Within LAK on r2SCAN geometries, an In atom (bonded to 6 O; 2.69 Å from the defect) at interstitial H (charge -1; as a hydroxyl; nearest metals Zn at 2.3 Å, In at 2.5 Å, Zn at 2.5 Å, In at 2.7 Å and In at 3.0 Å) in amorphous In-Ga-Zn oxide (In:Ga:Zn = 3:1:1) (remark: such values missed their lab check, which had only other elements; a learned potential made the glass; metals trap two of the electrons, and in HSE06 such forms are almost never as stable as charge +1) is found to have a ¹¹⁵In NQCC (C_Q) of -153 MHz.
Within r²SCAN, a vacancy of Te next to interstitial H in ZnTe [F-43m] (charge +1, C2v symmetry, local vibrational mode: the highest of 4 found about its light atoms, an asymmetric Zn-H-Zn stretch) is found to have a mode kinetic energy fraction on the defect H of 1 and an angle between ⟨110⟩ and the displacement of the defect H atom of 0 deg.
Within HSE06 ΔSCF on r2SCAN geometries, the Vac(S)-Cl(S) complex in cubic ZnS (charge +1, atom: S with 4 Zn at 2.26 to 2.36 Å, 3.8 Å from the defect) (remark: such values missed their lab check, which had only other elements) is found to have a S 2p BE shift vs. pristine crystal of 0.45 eV.
Within r²SCAN, the tetragonal (P42/nmc) phase of Hf0.5Zr0.5O2 doped with Cr on 18.8% of cation sites, with 4.69% of the O sites vacant for charge compensation (σ = 0, single SQS configuration, Hf13Zr13Cr6O61) (remark: the same calculation in r2SCAN+rVV10 missed its lab check; the tetragonal cell is distorted, and is tetragonal only on average; an electronic state is unsure) is found to have a relative energy with respect to the ferroelectric Pca2_1 phase of 3.1 meV per formula unit.
Within PBEsol + Kubo-Greenwood, randomly placed Ti atoms on Cu sites in Cu [Fm-3m] (5.8 per 100 lattice sites, atoms at rest, averaged over directions) is found to have a residual (zero-temperature) resistivity of 65.8 uOhm cm and a specific residual resistivity of the defects ρ0/c of 11 μΩ cm per % of sites.
Within ωB97X-D3(BJ), the oxidative addition Pt(CH2CHCH2)2(g) + CH4(g) → PtH(CH2CHCH2)2(CH3)(g) (remark: a species has a lower, rearranged form) is found to have a distance in the product between the formerly bonded C and H atoms of 2.44 Å, a Mayer bond index for the cleaved C-H bond in the product of 0.05, a newly formed Pt–C bond distance in the product of 2.09 Å, a Mayer bond order (MBO) of the newly formed Pt–C bond in the product of 0.88, a newly formed Pt–H bond distance in the product of 1.57 Å and a Mayer bond order (MBO) of the newly formed Pt–H bond in the product of 0.84.
An In atom (bonded to 5 O at 2.07 to 2.17 Å) in amorphous In-Ga oxide (In:Ga = 1:1) (defect-free, quenched sample 6) was studied in r2SCAN with semicore states (remark: such values missed their lab check, which had only other elements; a learned potential made the glass), where its ¹¹⁵In NQCC (C_Q) equals 258 MHz.
Within r²SCAN, vacancy-mediated migration of bismuth in Ti2AlC [P63/mmc] (Al-site substitutional–vacancy pair, vacancy also on the Al site) (remark: not checked against measurements) is found to have an impurity–vacancy binding energy (positive if attractive) of 0.32 eV.
F2 adsorbed on Si0.5Ge0.5(100), with OH on each dimer's Si and H on its Ge, on alternate sides of the row (coverage 0.82 per nm², reacted: split into 2 × F (on Si), 1 F-F bond opened) was studied in r2SCAN+rVV10 (remark: one random arrangement of the alloy), where its vacuum-level change caused by the adsorbate equals 0.43 eV.
The band of the antisymmetric C-H stretch of CH3 bonded to N (the higher in wavenumber of 2 such; 2 modes per cell) at the reacting site before the step O-Hf(C5H5)(NMe2)(OH)* + H2O → O-Hf(C5H5)(OH)2* + HNMe2 (earlier: HfCp(NMe2)3 binds at O-H and loses NMe2 as HNMe2, then H2O replaces the grafted group's NMe2 with OH, releasing HNMe2) on (101)-oriented alpha-cristobalite SiO2 with 4.9 Q3 Si-OH surface sites per nm² (1.6 nm² surface cell) was studied in r2SCAN+rVV10, where its bond length averaged over the stretching bonds equals 1.093 Å and its bond-projected interatomic force constant in Cartesian coordinates equals 29.8 eV/Å².
Within PBEsol, Zr impurity at the coincidence-matched Ru(0001)/Ta(110) (bcc) heterointerface (0.76 nm² of interface per solute atom, supercell with 6:5 surface cells, rotation angle 19.5°, in-plane strains in Ta of 0.2% and -1.8%) (remark: not checked against measurements; an idealized interface, with no sites tried inside the Ta) is found to have an E_seg at the most favorable segregation site, relative to a substitutional site in bulk Ru (negative if bound) of -0.30 eV.
The recoil ejection of C from the surface of freestanding 1LG (kick along the outward normal to the outermost C, 3 C-C bonds to the surface, 3.91 nm² cell at 0 K) was studied in r2SCAN molecular dynamics (remark: this method missed its lab check on differences between elements' cohesive energies), where its Eth for recoil ejection equals 20.8 eV and its ratio of threshold recoil energy to frozen-atom removal energy equals 1.35.